Calculated properties

| formula | space group | system | method | remark | result |
|---|---|---|---|---|---|
| gas-phase dissociative ionization e⁻ + ZrCl(OEt) → ZrCl + OEt⁺ (rearranged) + 2 e⁻ | - | - | ωB97M-V//ωB97X-D3(BJ) | not checked against measurements; a ground state's spin is unsure | thermodynamic threshold energy at 0 K 11.44 eV |
| gaseous BMe(NMe2) | - | name: (dimethylamido)(methyl)boron | CCSD(T)//ωB97X-D3(BJ) | not checked against measurements | ionization energy without geometry relaxation 6.97 eV; adiabatic ionization energy (AIE) 5.70 eV |
| cubic Cu (copper) | Fm-3m | freestanding 2.28 nm thick membrane with (110) surface orientation, made, thickness 18 ML, temperature 300 K, current direction [001] | r2SCAN | not checked against measurements | Sharvin conductance per unit width with EF shifted by -0.2 eV 28.4 G₀/nm; Sharvin conductance per unit width with EF shifted by -0.1 eV 28.4 G₀/nm; Sharvin conductance per unit width with EF shifted by +0.1 eV 28.3 G₀/nm; Sharvin conductance per unit width with EF shifted by +0.2 eV 28.3 G₀/nm |
| bare (100)-oriented TiN surface | - | ordered monolayer of the amine C18H39N (R-NH2 → RNH2*, R = octadecyl) | optB88-vdW on rev-vdW-DF2 geometries | this kind of calculation missed its lab check | surface density that minimises the energy per adsorbed molecule (3.2, 3.74 and 4.48 compared) 3.20 molecules/nm² |
| gadolinium and tantalum co-doped o-HfO2 (Pbcn), dopant contents 3.12% Gd and 3.12% Ta of cation sites | - | zero external stress, random alloy modelled by one Hf30GdTaO64 SQS | r2SCAN+rVV10 | not checked against measurements | minimum pseudocubic lattice parameter 4.916 Å; bpc (apc ≤ bpc ≤ cpc) 5.207 Å; long-axis lattice parameter of the pseudocubic cell 5.711 Å |
| hydrogen-terminated Ge(111) surface | - | reaction Si2H6(g) + H* → Si2H5* + H2(g) (exchange with a surface group; the molecule's Si atom gives one of its own H atoms to the leaving group, and takes the surface's) at a surface Ge atom, surface cell area 1.25 nm² | ωB97M-V//r2SCAN+rVV10 with a CCSD(T) cluster correction | not checked against measurements | barrier height referenced to the adsorbed state 2.30 eV; ΔETS with reactants at infinite separation as reference 2.03 eV; barrier for the back reaction of the adsorbed products 2.54 eV; Ea,overall incl. desorption (largest energy increase from any state to a later one) 2.30 eV |
| a-SiN:H ([H] = 20 at.%, cell composition Si44N62H26) | - | one triplet O2 molecule, in a ring of 7 Si and 7 N atoms at the bottleneck of a single cell, with a closest contact of 2.18 Å (O–H), centered 1.92 Å from the nearest atom in the unperturbed amorphous structure | rev-vdW-DF2 on r2SCAN+rVV10 geometries | not checked against measurements; the glass is a bond-switching model; the search can miss sites where the gas takes an electron or reacts; for the intact gas, which may also react with the glass; the gas is partly an ion, which semilocal DFT favours | permeation barrier (highest point on the lowest-barrier path through the glass, relative to the free gas) 2.05 eV; Ea for diffusion (highest transition state on the easiest route through the glass vs. the most stable site) 1.78 eV |
| polar orthorhombic (Pca21) ZrO2 with Co on 6.25% of the cation sites and compensating vacancies on 3.12% of the O sites | - | zero external stress, one Zr30Co2O62 SQS supercell, one domain, index 1 for the long axis and 3 for the polar axis, pointing along P relative to fluorite | HSE06 | not checked against measurements | 33 component of the piezoelectric strain tensor d -0.7 pm/V; 31 component of the piezoelectric strain tensor d -4.3 pm/V; 32 component of the piezoelectric strain tensor d -3.1 pm/V; 15 component of the piezoelectric strain tensor d -4.3 pm/V; 24 component of the piezoelectric strain tensor d 6.9 pm/V; d33,f piezo coefficient of a clamped thin film (c-axis direction) -2.77 pm/V |
| a free-standing (011) film of 12 cation layers cut from antipolar orthorhombic (Pbca) ZrO2 | - | indexed on a 10.1 × 5.3 × 5.1 Å cell, bare | one-shot HSE06 on r2SCAN+rVV10 orbitals and geometries | this method missed its lab check; the k-mesh can miss a band edge | IP (bulk VBM, average of both sides) 7.54 eV |
| orthorhombic Si2ON2 (disilicon dinitride oxide) | Cmc21 | P_N | DD-RSH-CAM | the carriers may be the host's own; a charge may not be stable; a further charge may be stable | maximum stable charge state, q_max 2 e |
| Si–N bond cleavage by HF together with H3O⁺ in the silicon nitride cluster model SiF3-NH2 in aqueous solution | - | explicit solvation by 3 extra waters, 1 molar etchant in preassociated form, associative channel | DLPNO-CCSD(T)/CBS//B3LYP-D4 plus ωB97M-V/SMD solvation | this method missed its lab check; ωB97M-V's Si-N barriers are far below those from measured etch rates | Gibbs free energy of activation ΔG‡ at 25 °C for the greatest climb from the reactants or any previously reached minimum 72.6 kJ mol⁻¹; log10 of the Eyring rate constant per bond (s⁻¹) at 25 °C and 1 M preassociated etchant 0.1 |
| H atom loss on electron ionization of gas-phase CF3COOH (giving the loosely bound complex CF3CO2⁺ and 2e⁻) | - | parent molecule: trifluoroacetic acid | B2GP-PLYP-D3(BJ)//ωB97X-D3(BJ) | this method's mean absolute error is over its lab check's limit | thermodynamic threshold energy at 0 K 12.15 eV |
| clean GaAs(001) with the β2(2×4) reconstruction | - | neutral In atom on Ga's site, surface cell area 2.55 nm² | ωB97M-V//r2SCAN+rVV10 | r2SCAN+rVV10 missed its lab check | segregation energy from the sixth atomic layer to the second atomic layer (a fourfold site) (negative if favourable) -0.11 eV; segregation energy from the sixth atomic layer to the second atomic layer (a threefold site) (negative if favourable) -0.05 eV; segregation energy from layer 6 to layer 4, negative if favorable -0.14 eV |
| pristine Si(100) with tilted dimers in a p(2×2) arrangement | - | Si3H8 adsorbed, 1.18 nm² surface unit cell | rev-vdW-DF2//r2SCAN+rVV10 | this method missed its lab check on desorption | molecular E_ads, negative for exothermic adsorption -0.78 eV |
| the reaction cod* → cyclo[CH2CH2CHCHCH2CHCHCH]* + H* on Al-terminated θ-CuAl2(001) | - | cod: 1,5-cyclooctadiene | harmonic transition-state theory on RPBE//rev-vdW-DF2 | - | lg(k_fwd/s⁻¹) at 200 °C -1.8; lg(k_fwd/s⁻¹) at 300 °C 0.6; lg(k_fwd/s⁻¹) at 400 °C 2.3; log10 of the reverse rate constant in s⁻¹ at 300 °C, per site at unit coverages 4.7; log10 of the reaction probability per incident gas molecule at 300 °C -14.9 |
| OH-terminated amorphous SiO2 (4.1 OH nm⁻²) | - | etch step (*O)2SiF2 + HF(g) + MeOH(g) → (*O)SiF3 + *OH + CH3OH(g) (HF breaking the Si-O back bond, with MeOH as the proton's relay; once the site has reacted with 1 HF), site: Si, initial bonds: F 1.57 Å, F 1.58 Å, O 1.60 Å, O 1.61 Å, bond broken: 1.61 Å, cell area: 1.45 nm² | rev-vdW-DF2//r2SCAN+rVV10 | not checked against measurements; one patch of a glass that a learned potential made; one site of one small amorphous model; the surface is metastable, as it has a lower form | total adsorption energy of the two co-adsorbed reactants (negative for exothermic adsorption) -1.58 eV; E_rxn (non-interacting products minus non-interacting reactants) -0.60 eV; reaction energy before product desorption (relative to isolated reactants) -1.21 eV; desorption energy of the gas-phase product 0.61 eV |